First-principles data

When substitutional titanium in cubic carbon [Fd-3m] (charge -1, spin 1/2, about D2d symmetry, nucleus: C with 4 C at 1.54 to 1.56 Å, 2.96 Å from the atom with the most spin, mean of 4 alike) is calculated with DD-PBE0 on HSE06 geometries, the isotropic ¹³C hyperfine coupling constant is -1.46 MHz, the dipolar part of the ¹³C hyperfine interaction, (A∥ − A_iso)/2 is 0.57 MHz and the net unpaired spin inside the atomic Voronoi polyhedron is 0.000 electrons.
We ran r2SCAN on HSE06 geometries on a carbon–phosphorus defect pair (C(i)–P(Si)) in 4H-silicon carbide (4H polytype, charge +1, spin 1, on the hexagonal site of Si, about Cs symmetry, nucleus: C with 4 Si at 1.85 to 1.89 Å, 2.73 Å from the atom with the most spin, mean of 2 alike) (remark: in a test radical the isotropic part was over 25% off the all-electron value) and found that its isotropic ¹³C hyperfine coupling constant is 16.5 MHz and its dipolar part of the ¹³C hyperfine interaction, (A∥ − A_iso)/2 is 2.03 MHz.